Computed values

| Compound | Space group | Theory | Result |
|---|---|---|---|
| Sc₂ZrZn₈ | Immm | r2SCAN | Sc 3d partial density of states at the Fermi level per eV per Sc atom 0.85; Zr 4d partial density of states at the Fermi level per eV per Zr atom 1.92; Zn 3d partial density of states at the Fermi level per eV per Zn atom 0.014 |
| Hf2RhIr | Cmcm | r2SCAN | Hf 5d partial density of states at the Fermi level per eV per Hf atom 0.23; Rh 4d partial density of states at the Fermi level per eV per Rh atom 0.16; Ir 5d partial density of states at the Fermi level per eV per Ir atom 0.29 |
| Cu₁₄AgGa | Amm2 | r2SCAN | Cu 3d partial density of states at the Fermi level per eV per Cu atom 0.095; Ag 4d partial density of states at the Fermi level per eV per Ag atom 0.052; Ga 4s partial density of states at the Fermi level per eV per Ga atom 0.055; Ga 4p partial density of states at the Fermi level per eV per Ga atom 0.47 |
| NiRhAl2 | P4/mmm | r2SCAN | Ni 3d partial density of states at the Fermi level per eV per Ni atom 0.64; Rh 4d partial density of states at the Fermi level per eV per Rh atom 0.67; Al 3p partial density of states at the Fermi level per eV per Al atom 0.26 |
| RhCu₃Al₄ | P4/mmm | r2SCAN | Rh 4d partial density of states at the Fermi level per eV per Rh atom 0.82; Cu 3d partial density of states at the Fermi level per eV per Cu atom 0.067; Al 3p partial density of states at the Fermi level per eV per Al atom 0.21 |
| Sr₂Au₂Pb | Cmmm | r2SCAN | Sr 4d partial density of states at the Fermi level per eV per Sr atom 0.39; Au 5d partial density of states at the Fermi level per eV per Au atom 0.053; Pb 6s partial density of states at the Fermi level per eV per Pb atom 0.032; Pb 6p partial density of states at the Fermi level per eV per Pb atom 0.91 |
| CaAu₃ | P6₃/mmc | r2SCAN | Ca 3d partial density of states at the Fermi level per eV per Ca atom 0.31; Au 5d partial density of states at the Fermi level per eV per Au atom 0.080 |
| orthorhombic tungsten diphosphide | - | r2SCAN | W 5d partial density of states at the Fermi level per eV per W atom 0.38; P 3p partial density of states at the Fermi level per eV per P atom 0.049 |
| CaPd₂In₂ | P2₁/m | r2SCAN | Ca 3d partial density of states at the Fermi level per eV per Ca atom 0.31; Pd 4d partial density of states at the Fermi level per eV per Pd atom 0.21; In 5s partial density of states at the Fermi level per eV per In atom 0.077; In 5p partial density of states at the Fermi level per eV per In atom 0.55 |
| Sc2W4Si5 | Ibam | r2SCAN | Sc 3d partial density of states at the Fermi level per eV per Sc atom 0.35; W 5d partial density of states at the Fermi level per eV per W atom 0.80; Si 3p partial density of states at the Fermi level per eV per Si atom 0.075 |
| SrAu₂Bi₃ | C2/m | r2SCAN+rVV10 | Sr 4d partial density of states at the Fermi level per eV per Sr atom 0.55; Au 5d partial density of states at the Fermi level per eV per Au atom 0.12; Bi 6s partial density of states at the Fermi level per eV per Bi atom 0.038; Bi 6p partial density of states at the Fermi level per eV per Bi atom 0.72 |
| La₅Ni₂Bi | I4/mcm | r2SCAN | La 5d partial density of states at the Fermi level per eV per La atom 0.95; La 4f partial density of states at the Fermi level per eV per La atom 0.10; Ni 3d partial density of states at the Fermi level per eV per Ni atom 0.31; Bi 6s partial density of states at the Fermi level per eV per Bi atom 0.032; Bi 6p partial density of states at the Fermi level per eV per Bi atom 0.20 |
| Hf₂ZrZn | P4mm | r2SCAN | Hf 5d partial density of states at the Fermi level per eV per Hf atom 0.81; Zr 4d partial density of states at the Fermi level per eV per Zr atom 1.26; Zn 3d partial density of states at the Fermi level per eV per Zn atom 0.014 |
| HfZrCo | Fddd | r2SCAN | Hf 5d partial density of states at the Fermi level per eV per Hf atom 0.93; Zr 4d partial density of states at the Fermi level per eV per Zr atom 1.07; Co 3d partial density of states at the Fermi level per eV per Co atom 0.54 |
| Y₃Zn₄Al₇ | C2/m | r2SCAN | Y 4d partial density of states at the Fermi level per eV per Y atom 0.84; Zn 3d partial density of states at the Fermi level per eV per Zn atom 0.017; Al 3p partial density of states at the Fermi level per eV per Al atom 0.24 |
| CaAg₁₀Al₂ | Fmmm | r2SCAN | Ca 3d partial density of states at the Fermi level per eV per Ca atom 0.30; Ag 4d partial density of states at the Fermi level per eV per Ag atom 0.041; Al 3p partial density of states at the Fermi level per eV per Al atom 0.41 |
| YCu5Ga2 | Immm | r2SCAN | Y 4d partial density of states at the Fermi level per eV per Y atom 0.70; Cu 3d partial density of states at the Fermi level per eV per Cu atom 0.11; Ga 4s partial density of states at the Fermi level per eV per Ga atom 0.056; Ga 4p partial density of states at the Fermi level per eV per Ga atom 0.52 |
| Co₂₁In₂B₆ | Fm-3m | r2SCAN | Co 3d partial density of states at the Fermi level per eV per Co atom 0.99; In 5s partial density of states at the Fermi level per eV per In atom 0.056; In 5p partial density of states at the Fermi level per eV per In atom 0.21; B 2p partial density of states at the Fermi level per eV per B atom 0.26 |
| MgTiIrCu | F-43m | r2SCAN | Ti 3d partial density of states at the Fermi level per eV per Ti atom 1.19; Ir 5d partial density of states at the Fermi level per eV per Ir atom 0.29; Cu 3d partial density of states at the Fermi level per eV per Cu atom 0.17 |
| HfPd₈Sn₂ | C2/m | r2SCAN | Hf 5d partial density of states at the Fermi level per eV per Hf atom 0.72; Pd 4d partial density of states at the Fermi level per eV per Pd atom 0.26; Sn 5s partial density of states at the Fermi level per eV per Sn atom 0.12; Sn 5p partial density of states at the Fermi level per eV per Sn atom 0.49 |
| BaCu₂Zn₃ | P6/mmm | r2SCAN | Ba 5d partial density of states at the Fermi level per eV per Ba atom 1.20; Cu 3d partial density of states at the Fermi level per eV per Cu atom 0.11; Zn 3d partial density of states at the Fermi level per eV per Zn atom 0.009 |
| AuVI₆ | C2/m | r2SCAN+U+rVV10 | Au 5d partial density of states at the Fermi level per eV per Au atom 0.39; V 3d partial density of states at the Fermi level per eV per V atom 0.40; I 5p partial density of states at the Fermi level per eV per I atom 0.43 |
| Zr₄InAsN₂ | P-6m2 | r2SCAN | Zr 4d partial density of states at the Fermi level per eV per Zr atom 0.56; In 5s partial density of states at the Fermi level per eV per In atom 0.036; In 5p partial density of states at the Fermi level per eV per In atom 0.26; As 4s partial density of states at the Fermi level per eV per As atom 0.014; As 4p partial density of states at the Fermi level per eV per As atom 0.086; N 2p partial density of states at the Fermi level per eV per N atom 0.062 |
| Cs₃Ag₂CdCl₉ | P-3m1 | r2SCAN+rVV10 | Ag 4d partial density of states at the Fermi level per eV per Ag atom 0.57; Cd 4d partial density of states at the Fermi level per eV per Cd atom 0.023; Cl 3p partial density of states at the Fermi level per eV per Cl atom 0.24 |